Computed values

compound & case & functional & remark & result \\
\hline
Cu(111) with adsorbed CH$_{3}$CH$_{2}$CH$_{3}$ & - & rev-vdW-DF2 & - & vibrational zero-point energy change accompanying adsorption -0.01 eV; q$_{Bader}$(ads) -0.04 e; work function shift on adsorption at 1 adsorbate per 0.9 nm² -0.29 eV; highest harmonic vibrational frequency of the adsorbate 2996 cm^-1 \\
C2H2 adsorbed on Si-terminated HfSi(210) (axes b < c < a) & - & rev-vdW-DF2 & - & vibrational zero-point energy change accompanying adsorption 0.08 eV; q$_{Bader}$(ads) -1.87 e; work function shift on adsorption at 1 adsorbate per 1.07 nm² -0.30 eV; highest harmonic vibrational frequency of the adsorbate 3007 cm^-1 \\
MoCp(CO)2(NO) adsorbed on Mo(110) & - & rev-vdW-DF2 & some starts fell apart, so it may be short-lived & vibrational zero-point energy change accompanying adsorption -0.07 eV; q$_{Bader}$(ads) -2.84 e; work function shift on adsorption at 1 adsorbate per 1.75 nm² -0.53 eV; highest harmonic vibrational frequency of the adsorbate 3159 cm^-1 \\
RhCl(CO)$_{2}$ adsorbed on Si-terminated MnP-type RhSi(011) (axes b < a < c) & - & rev-vdW-DF2 & - & vibrational zero-point energy change accompanying adsorption -0.01 eV; q$_{Bader}$(ads) -1.23 e; work function shift on adsorption at 1 adsorbate per 1.58 nm² 0.46 eV; highest harmonic vibrational frequency of the adsorbate 1851 cm^-1 \\
cod adsorbed on Pt(111) & cod: 1,5-cyclooctadiene & rev-vdW-DF2 & - & vibrational zero-point energy change accompanying adsorption 0 eV; q$_{Bader}$(ads) 0.16 e; work function shift on adsorption at 1 adsorbate per 1.29 nm² -1.17 eV; highest harmonic vibrational frequency of the adsorbate 2969 cm^-1 \\
AlH$_{2}$(N(CH$_{3}$)$_{2}$) on the Al/Co-terminated CoAl(110) surface & - & rev-vdW-DF2 & - & vibrational zero-point energy change accompanying adsorption 0 eV; q$_{Bader}$(ads) 0.43 e; work function shift on adsorption at 1 adsorbate per 0.91 nm² -0.65 eV; highest harmonic vibrational frequency of the adsorbate 2994 cm^-1 \\
Si$_{2}$Cl$_{6}$/TiSi$_{2}$(021) adsorption system (C49 phase, Si outermost layer, axes ordered a < c < b) & - & rev-vdW-DF2 & - & vibrational zero-point energy change accompanying adsorption 0.02 eV; q$_{Bader}$(ads) -0.08 e; work function shift on adsorption at 1 adsorbate per 1.36 nm² -0.05 eV; highest harmonic vibrational frequency of the adsorbate 583 cm^-1 \\
CH$_{3}$CH$_{2}$CH$_{2}$CH$_{3}$ adsorbed on the Al/Ir-terminated IrAl(110) surface & - & rev-vdW-DF2 & - & vibrational zero-point energy change accompanying adsorption -0.03 eV; q$_{Bader}$(ads) -0.02 e; work function shift on adsorption at 1 adsorbate per 1.02 nm² -0.40 eV; highest harmonic vibrational frequency of the adsorbate 3002 cm^-1 \\